First-principles data

Task: estimate the HSE06 result for tetragonal F4LiLu (No. 88).
Answer: enthalpy of formation -3.88 eV per atom

Q: What does r2SCAN+rVV10 give for orthorhombic I2V (No. 60)?
A: The enthalpy of formation is -0.76 eV per atom.
In the lab, I2V (CdI2 type, P-3m1) shows a formation enthalpy of -63 kcal/mol (298 K).

Task: estimate the r²SCAN result for Li3SCl (P63mc).
Answer: enthalpy of formation -1.70 eV per atom

Task: estimate the PBE result for monoclinic LuO4Ta (No. 13).
Answer: enthalpy of formation -3.21 eV per atom

Task: estimate the r²SCAN result for triclinic Fe7NiRh (No. 1).
Answer: enthalpy of formation -0.08 eV per atom

Task: estimate the HSE06 result for beta-tridymite SiO2 (P63/mmc).
Answer: enthalpy of formation -2.92 eV per atom
Measurements on SiO2 (α-tridymite) find a formation enthalpy of -909.06 kJ/mol (298 K).

Q: What does r²SCAN give for KMg2Au3 (P6/mmm)?
A: The enthalpy of formation is -0.40 eV per atom.

Task: estimate the LDA result for cubic GdMgTl2 (No. 225).
Answer: enthalpy of formation -0.36 eV per atom

Task: estimate the r2SCAN+rVV10 result for trigonal AuTe2Y (No. 156).
Answer: enthalpy of formation -0.95 eV per atom

Task: estimate the HSE06 result for Li2BeP4O12 (C2221).
Answer: enthalpy of formation -2.31 eV per atom

Q: What does PBE give for tetragonal Pt5V11 (No. 115)?
A: The enthalpy of formation is -0.44 eV per atom.

Task: estimate the r2SCAN+U+rVV10 result for orthorhombic CrF6KNi (No. 74).
Answer: enthalpy of formation -2.81 eV per atom